DFT (PBEsol) predicts that a neutral O interstitial in Rb4IrO4 [C2/m] (36-atom cell) (remark: doubtful: the moment doesn't fit the electron count, so bands are partly filled on this k-mesh) has a total magnetic moment per cell of 11.22 μB and a maximum local spin moment of 1.206 μB. DFT (PBEsol) predicts that neutral V_As (site 2 of 3) in GaAlBAs3 [Cm, no. 8] (36-atom simulation cell) (remark: doubtful: the moment doesn't fit the electron count, so bands are partly filled on this k-mesh) has a total magnetic moment per cell of 0.663 μB and a maximum local spin moment of 0.103 μB. DFT-LDA predicts that Fe_Si in hafnon (HfSiO4) (on 1 of 8 sublattice sites) has a total magnetic moment per cell of 2 μB and a maximum local spin moment of 1.490 μB. DFT-LDA gives Sb_Ge (4-fold site) in MgGe2O5 [C2/c, no. 15] (on 1 of 8 sublattice sites) a total magnetic moment per cell of 0.922 μB and a maximum local spin moment of 0.180 μB. r²SCAN+D3(BJ) predicts that neutral Mo_Te (site 3 of 3) in W3MoS5Te3 [Cm, no. 8] (24-atom simulation cell) has a total magnetic moment per cell of 2 μB and a maximum local spin moment of 1.806 μB. HLE16 gives neutral V_B (site 2 of 3) in Al2B5N7 [Cm, no. 8] (42-atom simulation cell) a total magnetic moment per cell of 1 μB and a maximum local spin moment of 0.674 μB. r²SCAN+D3(BJ) predicts that neutral V_F in AsOF [Pna2_1, no. 33] (24-atom simulation cell) has a total magnetic moment per cell of 1 μB and a maximum local spin moment of 0.201 μB. r²SCAN+D3(BJ) predicts that a neutral Mo vacancy in LiLa2MoO6 [P21/c] (40-atom cell) has a total magnetic moment per cell of 2 μB and a maximum local spin moment of 0.700 μB. r2SCAN meta-GGA predicts that Ta_Ti (site 3 of 3) in Na2Ti3O7-type Li2Ti3O7 (on 1 of 12 sublattice sites) (remark: doubtful) has a total magnetic moment per cell of 0.333 μB and a maximum local spin moment of 0.100 μB. SCAN+rVV10 predicts that a neutral In interstitial in InGa3Al4N8 [P1] (32-atom cell) has a total magnetic moment per cell of 1 μB and a maximum local spin moment of 0.112 μB. DFT (PBEsol) predicts that neutral Li_i in MgLu2TiO6 [P2_1/c, no. 14] (40-atom simulation cell) has a total magnetic moment per cell of 1 μB and a maximum local spin moment of 0.216 μB. r2SCAN meta-GGA predicts that Mn_Ni in Pt2NiZn [P4/mmm, no. 123] (on 1 of 8 sublattice sites) (remark: doubtful) has a total magnetic moment per cell of 12.75 μB. r²SCANh predicts that Nb substituting for Hg in stannite Cu2HgSiTe4 [I-42m] (1 in 5) (remark: doubtful: a missing or small moment may come from starting with too little spin, or none) has a total magnetic moment per cell of 1 μB and a maximum local spin moment of 1.335 μB. HSE06 hybrid DFT gives vanadium at the molybdenum position in Mg2Mo3O8 [P6_3mc, no. 186] (on 1 of 6 sublattice sites) a total magnetic moment per cell of 1 μB and a maximum local spin moment of 0.892 μB. DFT (PBEsol) gives Al_Mn (9-fold site) in Ca2Mn2O2SSe [P1, no. 1] (on 1 of 8 sublattice sites) (remark: doubtful: it relaxed to a cell whose proportions differ from the given one's by over 8%) a total magnetic moment per cell of 4.18 μB and a maximum local spin moment of 3.604 μB. PBEsol+SOC predicts that N substituting for S in Li4SSe [P4/mmm] (1 in 4) has a total magnetic moment per cell of 0.997 μB, a maximum local spin moment of 0.502 μB and a largest orbital moment magnitude on any atom of 0.004 μB. r²SCAN+D3(BJ)-ATM predicts that Re_Ga in wurtzite GaN (dopant: Re, 2.78%) (remark: doubtful) has a total magnetic moment per cell of 0.111 μB and a maximum local spin moment of 0.059 μB. TM gives neutral V_Cu in KMgCuS2 [P2/c, no. 13] (40-atom simulation cell) a total magnetic moment per cell of 1.001 μB and a maximum local spin moment of 0.268 μB. DFT (PBEsol) gives Br_O (site 2 of 2) in La3BiO6 [R-3, no. 148] (on 1 of 24 sublattice sites) a total magnetic moment per cell of 1 μB and a maximum local spin moment of 0.133 μB. MS0 gives Si_O (site 3 of 5) in monoclinic Y2O3 [C2/m, no. 12] (on 1 of 27 sublattice sites) a total magnetic moment per cell of 2 μB and a maximum local spin moment of 0.470 μB. DFT (PBEsol) predicts that In substituting for Ge in Sr2GeO4 [Fddd] (1 in 4) has a total magnetic moment per cell of 1 μB and a maximum local spin moment of 0.151 μB. r²SCAN+D3(BJ) gives In_Si in ZnSiO3 [Pnma, no. 62] (dopant: In, 25%) a total magnetic moment per cell of 0.953 μB and a maximum local spin moment of 0.225 μB. PBEsol+U+D3(BJ)-ATM gives neutral V_U in Ba2CaUO6 [P2_1/c, no. 14] (40-atom simulation cell) a total magnetic moment per cell of 6 μB and a maximum local spin moment of 0.936 μB. AM05 gives P_O (next to 2 Mg and 4 Zn) in Mg2ZnO3 [I4/mmm, no. 139] (on 1 of 15 sublattice sites) (remark: doubtful: the moment doesn't fit the electron count, so bands are partly filled on this k-mesh) a total magnetic moment per cell of 0.628 μB and a maximum local spin moment of 0.295 μB.